Calculated properties

Calculations on a neutral silver-site vacancy (site 2 of 3) in Ag5F6 (C2/m, #12) (33-atom cell) with DFT (r2SCAN) yield an average DOS within approximately ±0.4 eV of the Fermi level of 0.457 states/eV per atom.
With hybrid DFT (HSE06), we obtain for a neutral oxygen-site vacancy in SrW4O12 (Im-3m, #229) (34-atom cell) (remark: doubtful) an average DOS within approximately ±0.4 eV of the Fermi level of 0.196 states/eV per atom.
Calculations on silver substituting for copper in CoCu2Al4 (C2/m, #12) (1 in 10) with DFT-PBEsol yield an average DOS within approximately ±0.4 eV of the Fermi level of 0.552 states/eV per atom.
Calculations on a neutral Zn vacancy (next to 5 Ag, 2 La and 5 Zn) in LaAg5Zn7 (C2) (26-atom cell) with HISS yield an average DOS within approximately ±0.4 eV of the Fermi level of 0.353 states/eV per atom.
Calculations on Cr6Rh5Pt (Immm, #71) with DFT (LDA) yield an average DOS within approximately ±0.4 eV of the Fermi level of 1.124 states/eV per atom.
With rev-vdW-DF2, we obtain for a neutral gold-site vacancy in AuCu5 (Cmmm, #65) (36-atom cell) an average DOS within approximately ±0.4 eV of the Fermi level of 0.308 states/eV per atom.
With hybrid DFT (HSE06), we obtain for oxygen substituting for nitrogen in dititanium nitride (Ti2N) (P-3m1, #164) (1 in 9) an average DOS within approximately ±0.4 eV of the Fermi level of 0.544 states/eV per atom.
With DFT-PBEsol, we obtain for a neutral magnesium-site vacancy (8-fold site) in Mg6IrBi2 (P31m, #157) (27-atom cell) an average DOS within approximately ±0.4 eV of the Fermi level of 0.344 states/eV per atom.
With rev-vdW-DF2, we obtain for a neutral titanium-on-niobium antisite defect in K3TiNb2O9 (P-3m1, #164) (30-atom cell) an average DOS within approximately ±0.4 eV of the Fermi level of 0.464 states/eV per atom.
With DFT (r2SCAN), we obtain for a neutral yttrium-site vacancy (next to 1 Bi, 2 P and 3 Te) in Y6BiP2Te3 (P-1, #2) (36-atom cell) (remark: doubtful: the average over energy may be far from the value at the Fermi level itself, and can even change the other way) an average DOS within approximately ±0.4 eV of the Fermi level of 0.313 states/eV per atom.
With DFT-PBEsol, we obtain for a neutral C vacancy (site 3 of 4) in Hf5TiC6 (P4/mmm) (48-atom cell) an average DOS within approximately ±0.4 eV of the Fermi level of 0.196 states/eV per atom.
Calculations on Pd8NiPt3 (P1, #1) with hybrid DFT (HSE06) yield an average DOS within approximately ±0.4 eV of the Fermi level of 0.620 states/eV per atom, a spin polarization near EF of -54.29 % and a largest single-site spin moment (m_max) of 1.548 μ_B.
With DFT-PBEsol, we obtain for arsenic substituting for bismuth in Sc2PBi (P6_3/mmc, #194) (1 in 8) an average DOS within approximately ±0.4 eV of the Fermi level of 0.542 states/eV per atom.
Calculations on VIn4 (Im-3m, #229) with DFT-PBEsol yield an average DOS within approximately ±0.4 eV of the Fermi level of 0.764 states/eV per atom, a spin polarization near EF of -29.18 % and a largest single-site spin moment (m_max) of 0.777 μ_B.
With r²SCAN+rVV10, we obtain for the neutral oxygen interstitial in Fe2Co2PtNi3 (Pmm2, #25) (32-atom cell) an average DOS within approximately ±0.4 eV of the Fermi level of 0.605 states/eV per atom, a spin polarization near EF of -58.62 %, a net spin magnetic moment per cell of 49.46 μ_B and a largest single-site spin moment (m_max) of 3.220 μ_B.
Calculations on carbon substituting for nitrogen in In4NP2As (Pmm2, #25) (1 in 4) with SG4 yield an average DOS within approximately ±0.4 eV of the Fermi level of 0.178 states/eV per atom.
With DFT (r2SCAN), we obtain for a neutral Ag vacancy (site 2 of 4) in Ag5Cu3 (Cm) (32-atom cell) an average DOS within approximately ±0.4 eV of the Fermi level of 0.273 states/eV per atom.
Calculations on a neutral zinc-on-sodium antisite defect in sodium zinc antimonide (NaZnSb) (P4/nmm, #129) (under -1.5% of biaxial strain in the (001) plane, 24-atom cell) with DFT (LDA) yield an average DOS within approximately ±0.4 eV of the Fermi level of 0.191 states/eV per atom.
With r²SCAN-L, we obtain for a neutral Rh vacancy (site 1 of 2) in Rh4PdAl5 (P4/mmm) (40-atom cell) an average DOS within approximately ±0.4 eV of the Fermi level of 0.320 states/eV per atom.
Calculations on Cu4ZnAl3 (Pmma, #51) with rMS-RPBEl yield an average DOS within approximately ±0.4 eV of the Fermi level of 0.201 states/eV per atom.
Calculations on SRO (SrRuO3) (I4/mcm, #140) with DFT (r2SCAN) yield an average DOS within approximately ±0.4 eV of the Fermi level of 0.290 states/eV per atom, a spin polarization near EF of -77.09 % and a largest single-site spin moment (m_max) of 1.247 μ_B. Experimentally, SrRuO3 (perovskite, Pnma) has an ordered moment of 1.4 μB (for Ru, neutron diffraction).
Calculations on Mg8YZn4 (C2/m, #12) with AM05 yield an average DOS within approximately ±0.4 eV of the Fermi level of 0.351 states/eV per atom.
With hybrid DFT (HSE06), we obtain for Ta substituting for Y (site 2 of 2) in Y3Zn2Ga4 (C2/m) (1 in 9) an average DOS within approximately ±0.4 eV of the Fermi level of 0.363 states/eV per atom.
With DFT (LDA), we obtain for iron substituting for ruthenium in ruthenium(III) iodide (RuI3) (P6_3/mcm, #193) (1 in 6) an average DOS within approximately ±0.4 eV of the Fermi level of 0.988 states/eV per atom, a spin polarization near EF of -0.45 %, a net spin magnetic moment per cell of 2.721 μ_B and a largest single-site spin moment (m_max) of 3.250 μ_B.